{"compound": "2H-molybdenum disulfide", "system": "F-on-S substitution, 2H polytype, at the measured lattice, charge -1, atom: S with 3 Mo at 2.39 to 2.43 Å, 3.5 Å from the defect", "method": "PBEsol ΔSCF on r²SCAN geometries", "remark": "such values missed their lab check, which had only other elements", "ΔE_B(S 2p) relative to the perfect crystal [eV]": -0.51}
{"compound": "2H-tungsten disulfide", "system": "N-on-S substitution, 2H polytype, at the measured lattice, charge -1, atom: S with 3 W at 2.41 to 2.42 Å and 1 N at 2.76 Å, 2.8 Å from the defect", "method": "r²SCAN ΔSCF", "remark": "such values missed their lab check, which had only other elements", "ΔE_B(S 2p) relative to the perfect crystal [eV]": -0.64, "initial-state contribution to the S 2p core-level shift relative to the perfect crystal [eV]": -0.60, "ΔE_B(S 2p) due to final-state effects (vs. the pristine host) [eV]": -0.04}
{"compound": "silicon-I", "system": "substitutional As atom next to a substitutional S atom, charge +1, atom: S with 3 Si at 2.27 to 2.28 Å, part of the defect", "method": "PBEsol ΔSCF on r²SCAN geometries", "remark": "such values missed their lab check, which had only other elements; one k-point can split like atoms by about 0.3 eV; less sure, as charge may have moved towards the hole", "ΔE_B(S 2p) relative to S_Si (q = 0) [eV]": 0.18}
{"compound": "monoclinic hafnium oxide", "system": "S-on-O substitution next to an O vacancy, charge 0, on the O site with 3 Hf at 2.04 to 2.14 Å, atom: S with 5 Hf at 2.36 to 3.21 Å and 7 O at 2.68 to 2.96 Å, part of the defect", "method": "HSE06 ΔSCF on r²SCAN geometries", "remark": "such values missed their lab check, which had only other elements", "ΔE_B(S 2p) relative to S_O (q = 0) [eV]": 0.08}
{"compound": "alpha-quartz silica", "space_group": "P3221, trigonal", "system": "S-on-O substitution next to a S-on-O substitution, charge 0, atom: S with 2 Si at 2.07 to 2.09 Å, part of the defect", "method": "PBEsol ΔSCF on r²SCAN geometries", "remark": "such values missed their lab check, which had only other elements", "ΔE_B(S 2p) relative to S_O (q = 0) [eV]": -0.10}